DFT results

cadmium(II) telluride (Pm-3n, No. 223), start: HSE06 by G0W0 from HSE06 → smallest vertical gap relative to the band gap E_g, both from HSE06-based G₀W₀ 0.00 eV